First-principles data

Formula; Symmetry; Functional; Result
orthorhombic Sc₅AsS₄; Immm; r²SCAN; "average DOS within approximately ±0.2 eV of the Fermi level 0.460 states/eV per atom; G_VRH 60.04 GPa; modulus of elasticity (Hill average) 150.6 GPa; Voigt-Reuss-Hill Poisson ratio ν_VRH 0.254; polycrystalline P-wave velocity 6.841 km/s; transverse elastic wave velocity in the polycrystal 3.927 km/s"
FeCo2Ga; Fm-3m; LDA; "average DOS within approximately ±0.2 eV of the Fermi level 0.363 states/eV per atom; average vF 4.967 10⁵ m/s; spin polarisation near the Fermi level 26.44 %; largest single-site spin moment (m_max) 2.652 Bohr magnetons"